Simulation summary

formula	symmetry	system	functional	remark	result
FeMn₃Sc₂	P6₃/mmc	-	DFT (PBEsol)	-	volume 13 Å³/atom
body-centered tetragonal NbO₂	I4₁/a	-	G0W0@r²SCAN, before the exciton	-	calculated band gap by G0W0, before the exciton 1.25 eV
C₂CrTi	P6₃/mmc	-	DFT (r2SCAN)	-	density 5.65 g/cm³; energy above competing phases 60 meV/atom; cohesive energy 6.28 eV/atom; states at Fermi level 0.08 per eV per atom
Ba₂CuTaTe₅	Pm	-	DFT (r2SCAN)	-	density 5.58 g/cm³; energy above competing phases 111 meV/atom; cohesive energy 4.06 eV/atom; states at Fermi level 0.18 per eV per atom
B₄ClIO₈Pr₂	P1̄	-	r²SCAN+rVV10	-	energy above competing phases 22 meV/atom
Mn₃O₅Y	P3m1	-	DFT (r2SCAN)	-	energy of formation -2.5 eV/atom
InSbSn₃	Imm2	-	r²SCAN+rVV10	-	volume 35 Å³/atom
pyrite-type FeSe₂	-	-	r²SCAN+rVV10	-	shear modulus 112 GPa; Young's modulus 261 GPa
SnTa	R3̄m	-	DFT (r2SCAN)	-	density 12.15 g/cm³; energy above competing phases 60 meV/atom; cohesive energy 5.61 eV/atom; states at Fermi level 0.44 per eV per atom
BaF₆Ru	R3̄	-	hybrid DFT (HSE06)	-	calculated band gap 2.4 eV
Nd₂O₁₀Tb₄	P1̄	-	DFT (r2SCAN)	-	density 7.91 g/cm³; energy above competing phases 58 meV/atom
C₄N₅S₃	P1̄	-	hybrid DFT (HSE06)	-	calculated least direct gap 1.19 eV
CoCu₂O₅Sc	P2₁	-	r²SCAN+U	-	largest atomic moment 2.59 μB; magnetisation 0.00 T; lead of parallel spins over the best other order -16 meV per magnetic atom
AlMnOsTi	F4̄3m	-	r²SCAN+rVV10	-	volume 14 Å³/atom
BaSb₂Te₄	Pnma	spin polarisation off	HSEsol	-	calculated least direct gap 0.70 eV; density 6.19 g/cm³
Ac₄Fe₄Ge₇Ni	Cm	double counting: fixed, bands: r2scan, kelvin: 600	r²SCAN+DMFT at 600 K with a fixed double counting, paramagnetic	-	paramagnet's gap by DMFT 0.0 eV; paramagnet's largest lasting local moment along one axis by DMFT 1.46 μB; largest instantaneous local moment along one axis by DMFT 2.23 μB
Zr2PtSb4	P21/m	-	r²SCAN+rVV10	-	volume 23 Å³/atom
NiTi2V2N3	Pmmn	-	DFT (r2SCAN)	-	energy of formation -1.3 eV/atom
O₃Pd₂	P2/m	-	DFT (r2SCAN)	-	net moment 0.0 μB/atom
Nb₄O₁₂Sr₃	Im3̄	-	DFT (r2SCAN)	-	volume 13 Å³/atom
Ca3WInAs5	P63mc	-	DFT (r2SCAN)	-	density 4.56 g/cm³; energy above competing phases 336 meV/atom; cohesive energy 3.64 eV/atom; states at Fermi level 0.20 per eV per atom
AgCdCr₂Se₈V₂	Imm2	-	r²SCAN+rVV10	-	density 5.73 g/cm³; energy above competing phases 35 meV/atom; cohesive energy 3.87 eV/atom; states at Fermi level 0.37 per eV per atom
FInO	Fddd	-	DFT (r2SCAN)	-	bulk modulus 159 GPa
Sn2WO7	P-1	-	r²SCAN+rVV10	-	energy of formation -2.1 eV/atom
Mn2Au3Sb3	C2/m	-	r²SCAN+rVV10	-	energy of formation -0.1 eV/atom
B₂O₅Si	Pbam	-	DFT (r2SCAN)	-	energy of formation -2.6 eV/atom
Sn₂TiW	P3̄m1	-	DFT (r2SCAN)	-	density 8.20 g/cm³; energy above competing phases 107 meV/atom; cohesive energy 4.88 eV/atom; states at Fermi level 0.33 per eV per atom
Cu₂Li₂O₃	Cmcm	-	DFT (r2SCAN)	-	density 4.60 g/cm³; energy above competing phases 163 meV/atom; cohesive energy 3.95 eV/atom; states at Fermi level 0.63 per eV per atom
Cs3CoFe3O8	Cc	-	hybrid DFT (HSE06)	-	net moment 0.0 μB/atom
CoGeMoSe6	P1	-	r²SCAN+rVV10	-	density 5.59 g/cm³; energy above competing phases 71 meV/atom; cohesive energy 3.88 eV/atom; states at Fermi level 0.24 per eV per atom
Tb4CoCd	F-43m	-	r²SCAN+DMFT at 600 K with a fixed double counting, paramagnetic	4f levels left out; 4f moments left out	paramagnet's gap by DMFT 0.0 eV; mass enhancement by DMFT 1.03; electronic heat capacity coefficient γ by DMFT, per formula unit 9.4 mJ/(mol K²); largest instantaneous local moment along one axis by DMFT 1.37 μB; paramagnet's largest lasting local moment along one axis by DMFT 0.04 μB
C₂CaO₆Sn	P6₃/mmc	-	DFT (r2SCAN)	-	net moment 0.0 μB/atom